When the gas-phase ligand exchange PtH(CH<sub>3</sub>)(1,5-cyclooctadiene) + SiH<sub>4</sub> → PtH<sub>2</sub>(1,5-cyclooctadiene) + SiH<sub>3</sub>CH<sub>3</sub> (cod: 1,5-cyclooctadiene) is calculated with PW6B95-D3(BJ)//ωB97X-D3(BJ) (remark: not checked against measurements), the relative enthalpy ΔH of the singlet TS in step 2 of 2 at 298 K (separated reactants as zero) is 84.5 kJ/mol.